First-principles data

Compound, Space group, Method, Result
RuMg2Sc3, No. 123, r2SCAN, minimum Sc–Ru interatomic distance 2.75 Å; minimum Sc–Mg interatomic distance 3.18 Å
TlCs2As, No. 38, r2SCAN+rVV10, minimum Tl–As interatomic distance 2.78 Å; minimum Cs–As interatomic distance 3.73 Å